{"compound": "O6V2Zn", "space_group": "C2, monoclinic", "system": "Ti(V), substitution level 1/8", "method": "DFT (PBE)", "energy of substitution [eV]": 0.58}
{"compound": "tetragonal AlPt3", "space_group": "P4/mbm, tetragonal", "system": "Ni(Pt) (site 1 of 3), substitution level 1/24", "method": "MACE-MPA-0 (machine-learned potential)", "energy of substitution [eV]": 0.15}
{"compound": "α-quartz BeF2", "space_group": "P3121, trigonal", "system": "B(Be), substitution level 1/9", "method": "r2SCAN meta-GGA", "energy of substitution [eV]": 7.53}
{"compound": "C15 CaPt2", "system": "Cu(Pt), substitution level 1/16", "method": "AM05", "remark": "doubtful: it includes the strain energy of another functional's geometry", "energy of substitution [eV]": 0.90}
{"compound": "NiMg", "space_group": "Pm-3m", "system": "Pt substituting for Ni, 1 in 16", "method": "SevenNet-0 (machine-learned potential)", "energy of substitution [eV]": -1.75}
{"compound": "CdCu2Se4Si", "space_group": "I-4, tetragonal", "system": "Bi(Cd), substitution level 1/4", "method": "DFT (PBEsol)", "energy of substitution [eV]": 2.23}
{"compound": "2H-Se2W", "system": "P(Se), substitution level 1/16", "method": "MACE-MPA-0+D3(BJ) (machine-learned potential)", "energy of substitution [eV]": 0.93}
{"compound": "Al6NP5", "space_group": "P31m, trigonal", "system": "S(P) (site 1 of 2), substitution level 1/15", "method": "WC", "remark": "doubtful: it includes the strain energy of another functional's geometry", "energy of substitution [eV]": -0.16}
{"compound": "ordered In0.5Sc0.5N", "space_group": "Cm, monoclinic", "system": "O(N) (site 2 of 6), substitution level 1/18", "method": "DFT (PBEsol)", "energy of substitution [eV]": -2.12}
{"compound": "ordered Ge0.375Si0.625", "space_group": "Pmm2, orthorhombic", "system": "Sb(Ge) (site 2 of 2), +1.5% biaxial strain in the (001) plane, 1/12 doping", "method": "PET-OMAD-S (machine-learned potential)", "energy of substitution [eV]": 0.74}
{"compound": "AsCuPtS2", "space_group": "Cmc21, orthorhombic", "system": "Ni(Pt), substitution level 1/6", "method": "revPBE", "remark": "doubtful: it includes the strain energy of another functional's geometry", "energy of substitution [eV]": 0.61}
{"compound": "GeN4SiSn", "space_group": "Imma, orthorhombic", "system": "Al(Ge), substitution level 1/4", "method": "DFT-LDA", "remark": "doubtful: it includes the strain energy of another functional's geometry", "energy of substitution [eV]": -1.11}
{"compound": "NZr", "space_group": "P63/mmc, hexagonal", "system": "Nb(Zr), substitution level 1/18", "method": "optB88-vdW", "remark": "doubtful: it includes the strain energy of another functional's geometry", "energy of substitution [eV]": 1.36}
{"compound": "Al2In2N3P", "space_group": "Cm, monoclinic", "system": "O(N) (next to 2 Al), substitution level 1/12", "method": "DFT (PBE)", "remark": "doubtful: it includes the strain energy of another functional's geometry", "energy of substitution [eV]": -2.12}
{"compound": "B4ThW", "space_group": "Cmmm, orthorhombic", "system": "Mn(W), substitution level 1/4", "method": "PET-OMat-S (machine-learned potential)", "energy of substitution [eV]": -0.11}
{"compound": "AsGa3Sb2", "space_group": "I-4m2, tetragonal", "system": "Se(As), substitution level 1/5", "method": "PBE+D3", "energy of substitution [eV]": -0.04}
{"compound": "SSe3TaW", "space_group": "P3m1, trigonal", "system": "Te(S), substitution level 1/4", "method": "rev-vdW-DF2", "energy of substitution [eV]": 1.51}
{"compound": "Si4TaTi", "space_group": "F222, orthorhombic", "system": "vanadium-for-Ti substitution, substitution level 1/6", "method": "r2SCAN meta-GGA", "energy of substitution [eV]": 0.67}
{"compound": "AsHf2PRu2", "space_group": "P-6, hexagonal", "system": "Ge(As) (next to 6 Hf and 3 Ru), substitution level 1/6", "method": "DFT (PBE)", "remark": "doubtful: it includes the strain energy of another functional's geometry", "energy of substitution [eV]": 0.32}
{"compound": "LaP2Ru2", "space_group": "I4/mmm, tetragonal", "system": "Te(P), substitution level 1/10", "method": "DFT (PBE)", "remark": "doubtful: it includes the strain energy of another functional's geometry", "energy of substitution [eV]": 1.93}
{"compound": "MgAl2O4", "space_group": "R3m", "system": "Hg substituting for Al (4-fold site), 1 in 8", "method": "DFT (PBEsol)", "remark": "doubtful", "energy of substitution [eV]": 7.82}
{"compound": "Al3As4In5P4", "space_group": "P1, triclinic", "system": "Sn(In) (site 2 of 5), substitution level 1/10", "method": "DFT (PBEsol)", "remark": "doubtful", "energy of substitution [eV]": 0.88}
{"compound": "Al2O4Zn", "space_group": "I41/amd, tetragonal", "system": "Pb(Al), substitution level 1/8", "method": "DFT (PBE)", "remark": "doubtful", "energy of substitution [eV]": 7.81}
{"compound": "Al4S2SeTe", "space_group": "P3m1, trigonal", "system": "Zn(Al) (site 3 of 4), substitution level 1/16", "method": "PBE+rVV10L", "remark": "doubtful: it includes the strain energy of another functional's geometry", "energy of substitution [eV]": 0.94}
{"compound": "FeNiB", "space_group": "Amm2", "system": "Pt substituting for Ni (site 2 of 3), 1 in 8", "method": "DFT (PBE)", "energy of substitution [eV]": 0.47}
{"compound": "thortveitite (Sc2Si2O7)", "space_group": "C2/m", "system": "Ti substituting for Sc, 1 in 10", "method": "MACE-MPA-0 (machine-learned potential)", "energy of substitution [eV]": 1.69}
{"compound": "GaSn", "space_group": "I-4m2, tetragonal", "system": "Al(Sn), substitution level 1/16", "method": "r2SCAN meta-GGA", "remark": "doubtful: it includes the strain energy of another functional's geometry", "energy of substitution [eV]": 0.38}
{"compound": "TiAl2", "space_group": "I41/amd", "system": "Zn substituting for Al (next to 6 Al and 6 Ti), 1 in 16", "method": "DFT (PBEsol)", "remark": "doubtful: it includes the strain energy of another functional's geometry", "energy of substitution [eV]": 0.21}
{"compound": "SiTi", "space_group": "Cmmm, orthorhombic", "system": "Ta(Ti), substitution level 1/16", "method": "DFT (PBEsol)", "energy of substitution [eV]": 0.66}
{"compound": "InGaN2", "space_group": "R3m", "system": "Ge substituting for Ga, 1 in 7", "method": "MACE-MPA-0+D3(BJ) (machine-learned potential)", "energy of substitution [eV]": 0.69}
{"compound": "ordered In0.5Al0.5N", "space_group": "R3m, rhombohedral", "system": "Sn(In), substitution level 1/7", "method": "revTPSS", "remark": "doubtful: it includes the strain energy of another functional's geometry", "energy of substitution [eV]": 0.51}
{"compound": "Cu", "space_group": "Fm-3m", "system": "Pd substituting for Cu, 1 in 27", "method": "DFT (PBE)", "remark": "doubtful", "energy of substitution [eV]": -0.48}